Calculated properties

When AgCo2Ta (No. 123) is calculated with PBE, the E_form is 0.09 eV per atom.